Q: What does r²SCAN+SOC give for the (311) surface of Pd3In in Pm-3m (7.2 Å film) (remark: doubtful: it includes the strain energy of another functional's geometry)?
A: The surface energy is 1.5 J/m².

Q: What does r²SCAN give for a (0 0 1)-oriented AgZn$_4$ surface in Immm, #71 (13.6 Å slab)?
A: The surface energy is 1.2 J/m².